Computed values

crystal & symmetry & case & method & remark & result & expt. \\
\hline
Ca$_{3}$Ce$_{3}$La$_{7}$N$_{13}$ & Cm, #8 & (10$\bar{4}$) facet & DFT-r2SCAN & may be polar & surface energy 0.77 J/m² & - \\
tin selenide & P6$_{3}$mc, #186 & - & DFT-HSE06 & - & formation energy -0.34 eV per atom & SnSe (Pnma): formation enthalpy = -88.6 kJ/mol \\
N$_{2}$ScZr & R$\bar{3}$m, #166 & spin-orbit: if heavy & phonons alone in r²SCAN, at 300 K & - & phonon-limited resistivity at 300 K in r2SCAN, with any correction for spin-orbit coupling 13.28 μΩ cm; mean free path of electrons at 300 K in r2SCAN, with any correction for spin-orbit coupling 8.1 nm & - \\
HgS$_{4}$Zn$_{3}$ & P$\bar{4}$3m, #215 & - & r²SCAN+rVV10 & - & formation energy -0.77 eV per atom & - \\
SnSi & F-43m & - & HSE06 with spin-orbit coupling & - & excess of the least direct gap over the band gap by HSE06 with spin-orbit coupling 0.30 eV; narrowing of HSE06's band gap by spin-orbit coupling 0.10 eV & - \\
GaO$_{2}$Pt & P6$_{3}$/mmc, #194 & - & DFT-r2SCAN & - & density 11.00 g/cm³; energy above competing phases 35 meV/atom; cohesive energy 4.95 eV/atom; states at Fermi level 0.12 per eV per atom & - \\
AlC$_{2}$TiV$_{2}$ & P6$_{3}$/mmc, #194 & - & DFT-r2SCAN & - & density 4.91 g/cm³; energy above competing phases -8 meV/atom; cohesive energy 6.21 eV/atom; states at Fermi level 0.35 per eV per atom & - \\
skutterudite IrP3 & Im-3 & - & DFT-r2SCAN & - & formation energy -0.75 eV per atom & - \\
Al$_{4}$As$_{5}$In & I$\bar{4}$, #82 & - & r²SCAN+rVV10 & - & density 4.19 g/cm³; energy above competing phases 1 meV/atom; cohesive energy 3.85 eV/atom & - \\
Zr7I6Br8 & R3 & - & DFT-r2SCAN & - & formation energy -1.28 eV per atom & - \\
As$_{3}$CV$_{4}$ & P6$_{3}$/mmc, #194 & (10$\bar{1}$3) facet & DFT-r2SCAN & - & surface energy 1.70 J/m² & - \\
Si$_{10}$Ta$_{2}$W$_{3}$ & C2/m, #12 & - & DFT-r2SCAN & - & volume 13.8 Å³ per atom & - \\